Computed values

r²SCAN+rVV10 run on Rb2NaGdCl6 (space group I4/m) (remark: the crystal is unstable) finished: energy of hydrolysis to HCl = 0.18 eV per H₂O
DFT (r2SCAN) run on Rb2LiGdCl6 (space group Fm-3m), anion: Cl, start: crystal (remark: the crystal is unstable) finished: energy of hydrolysis to HCl = 0.03 eV per H₂O